compound; system; theory; remark; ΔG(TS4) vs. separated reactants (Si–N cleavage, 25 °C) [kJ mol⁻¹]
Si–N bond rupture upon HF attack on the silicon nitride model compound SiF3-NHSiH3 in aqueous media; 2 additional explicit H₂O, etchant at 1 mol L⁻¹, associative reaction path; r2SCAN-D4/SMD//B3LYP-D4; "this method missed its lab check; no saddle was found, so a constrained structure stands in for it"; -12.5